Simulation summary

| compound | system | theory | remark | result |
|---|---|---|---|---|
| amorphous gallium zinc oxide with an atomic Ga:Zn ratio of 1:1 | O atom (bonded to 2 Ga and 2 Zn; 3.59 Å from the defect) at an O vacancy (charge 0; the missing O was bonded to 1 Ga and 2 Zn; nearest metals Zn at 1.4 Å, Ga at 1.7 Å, Zn at 1.9 Å, Ga at 3.1 Å and Ga at 3.4 Å) | r2SCAN | not checked against measurements; a learned potential made the glass; with the core hole its sign may differ | initial-state O 1s binding-energy shift (relative to its element's mean in the defect-free film) 0.51 eV; initial-state O 1s binding-energy shift (relative to the same atom without the defect) 0.05 eV |
| adsorbate-free Ti (0001) facet | surface Ti atom (bonded to 10 Ti, and to Si of the adsorbate; 0.3 Å below the adsorbate-free surface's top heavy atom) beside the adsorbed product of the step SiH4 → SiH3* + H*, coverage = 0.84/nm2 | r2SCAN+rVV10 | the product may have lower forms | shortest bond length Ti-Ti 2.67 Å; longest bond length Ti-Ti 3.69 Å; bond length Ti-Si (to the adsorbate) 2.54 Å |
| bulk BAs (F-43m) in which 1.56% of the boron sites are occupied by tin (impurity density 5.7×10²⁰ cm⁻³) | periodically doped with neutral impurities, r2SCAN cell parameters from before doping, excluding SOC | HSE06 on r2SCAN geometries | this method missed its lab check | calculated change in the band gap on doping (between the host-like band edges) -0.076 eV |
| [Zr(C<sub>2</sub>H<sub>3</sub>O<sub>3</sub>)(OH)(H<sub>2</sub>O)<sub>5</sub>]²⁺(aq) | dodecahedral, singlet, ligand bound by 1 alcohol OH and 1 carboxyl O, protonated at coordinated alcohol O; ligand, in any protonation state: glycolate | B3LYP-D4/C-PCM with no outer waters | - | highest harmonic wavenumber 3821 cm-1 |